Simulation summary

compound  space group  system  method  electron work function [eV]
trigonal RhNaS2  No. 164  (11-20)-oriented surface, 5.4 Å slab  rSCAN  4.73